PBE run on CsCl-type LaZn(110) surface, 5.3 Å film finished: E_surf = 0.8 J/m2
LDA run on hafnium titanium tin sulfide Hf2TiSnS8 [Cm], two-dimensional (2D) nanosheet, 1 layer finished: E_vac − E_VBM = 6.4 eV
PBE run on gallium aluminum arsenide Ga3AlAs4 [Cm] finished: lattice constant a = 15.11 Å, lattice parameter b = 4.065 Å, lattice parameter c = 7.028 Å, theoretical density = 4.658 g/cm³, ⟨d_NN⟩ = 2.489 Å, cell angle beta (conventional cell) = 117.7 degrees
PBE run on niobium vanadium carbide NbVC [P3m1], (11-20) surface, 7.6 Å film finished: calculated energy gap = 0.0 eV